First-principles data

CaGa2SnO6 [R-3], holes by HSE06 + SOC -> Seebeck coefficient at 600 K and a carrier concentration of 1e+18 cm⁻³ 874 μV/K, Seebeck coefficient at 600 K and a carrier concentration of 1e+19 cm⁻³ 675 μV/K, Seebeck coefficient at 600 K and a carrier concentration of 1e+20 cm⁻³ 477 μV/K, Seebeck coefficient at 600 K and a carrier concentration of 1e+21 cm⁻³ 278 μV/K
CuTaS3 [Pnma], electrons by HSE06 + SOC -> Seebeck coefficient at 600 K and a carrier concentration of 1e+18 cm⁻³ -695 μV/K, Seebeck coefficient at 600 K and a carrier concentration of 1e+19 cm⁻³ -497 μV/K, Seebeck coefficient at 600 K and a carrier concentration of 1e+20 cm⁻³ -299 μV/K, Seebeck coefficient at 600 K and a carrier concentration of 1e+21 cm⁻³ -108 μV/K
TlBa2(OH)7 [C2/c], holes by r2SCAN + SOC (remark: The holes are so heavy that they may hop rather than move in bands, which the calculation assumes) -> Seebeck coefficient at 600 K and a carrier concentration of 1e+18 cm⁻³ 762 μV/K, Seebeck coefficient at 600 K and a carrier concentration of 1e+19 cm⁻³ 564 μV/K, Seebeck coefficient at 600 K and a carrier concentration of 1e+20 cm⁻³ 365 μV/K, Seebeck coefficient at 600 K and a carrier concentration of 1e+21 cm⁻³ 166 μV/K
HgCd4O5 [C2/m], holes by r2SCAN + SOC (remark: The undoped crystal's own electrons and holes change the coefficient by 10 μV/K or more up to 10²¹ per cm³ at 300 K, up to 10²¹ at 600 K and up to 10²¹ at 900 K, and the second set's often at heavier doping and lower temperature too. Those values hang on the overlap, and on giving electrons and holes the same relaxation time. r2SCAN can close a real gap) -> Seebeck coefficient at 600 K and a carrier concentration of 1e+18 cm⁻³ 30 μV/K, Seebeck coefficient at 600 K and a carrier concentration of 1e+19 cm⁻³ 33 μV/K, Seebeck coefficient at 600 K and a carrier concentration of 1e+20 cm⁻³ 54 μV/K, Seebeck coefficient at 600 K and a carrier concentration of 1e+21 cm⁻³ 126 μV/K
AgCd2GaS4 [I-42m], electrons by r2SCAN + SOC -> Seebeck coefficient at 600 K and a carrier concentration of 1e+18 cm⁻³ -359 μV/K, Seebeck coefficient at 600 K and a carrier concentration of 1e+19 cm⁻³ -175 μV/K, Seebeck coefficient at 600 K and a carrier concentration of 1e+20 cm⁻³ -56 μV/K
CuAlSeS [Cc], electrons by r2SCAN + SOC -> Seebeck coefficient at 600 K and a carrier concentration of 1e+18 cm⁻³ -389 μV/K, Seebeck coefficient at 600 K and a carrier concentration of 1e+19 cm⁻³ -206 μV/K, Seebeck coefficient at 600 K and a carrier concentration of 1e+20 cm⁻³ -114 μV/K
Y2CH2 [P-3m1], holes by HSE06 + SOC -> Seebeck coefficient at 600 K and a carrier concentration of 1e+18 cm⁻³ -36 μV/K, Seebeck coefficient at 600 K and a carrier concentration of 1e+19 cm⁻³ -33 μV/K, Seebeck coefficient at 600 K and a carrier concentration of 1e+20 cm⁻³ 8 μV/K
BaWO4-II, holes by r2SCAN + SOC (remark: The holes are so heavy that they may hop rather than move in bands, which the calculation assumes) -> Seebeck coefficient at 600 K and a carrier concentration of 1e+18 cm⁻³ 770 μV/K, Seebeck coefficient at 600 K and a carrier concentration of 1e+19 cm⁻³ 572 μV/K, Seebeck coefficient at 600 K and a carrier concentration of 1e+20 cm⁻³ 374 μV/K, Seebeck coefficient at 600 K and a carrier concentration of 1e+21 cm⁻³ 182 μV/K